HgZnSeS (space group #24) by r²SCAN → magnetization M 0.00 Bohr magnetons per atom
Be$_7$C$_2$N$_2$ (space group #115) by r²SCAN → magnetization M 0.00 Bohr magnetons per atom
Bi$_2$MnTiO$_6$ (space group #7) by r²SCAN+U → magnetization M 0.00 Bohr magnetons per atom
RhIrS$_3$ (space group #148) by r²SCAN+rVV10 → magnetization M 0.00 Bohr magnetons per atom
AgSi$_2$As$_3$ (space group #36) by HSE06+D3 → magnetization M 0.00 Bohr magnetons per atom
RbPbF$_3$ (space group #161) by r²SCAN+rVV10 → magnetization M 0.00 Bohr magnetons per atom
Sr3PbTe4 (space group Pm-3m) by r²SCAN+rVV10 → magnetization M 0.00 Bohr magnetons per atom
Sc3O (space group P6322) by r²SCAN (remark: the magnetic order is undecided) → magnetization M 0.00 Bohr magnetons per atom
Tl$_4$O$_3$ (space group #11) by r²SCAN → magnetization M 0.00 Bohr magnetons per atom
orthorhombic MgSnN$_2$ by HSE → magnetization M 0.00 Bohr magnetons per atom
CuIn$_5$Se$_8$ (space group #111) by r²SCAN+rVV10 → magnetization M 0.00 Bohr magnetons per atom
RbPrO$_2$ (space group #166) by r²SCAN+rVV10 (remark: 4f moments left out) → magnetization M 0.00 Bohr magnetons per atom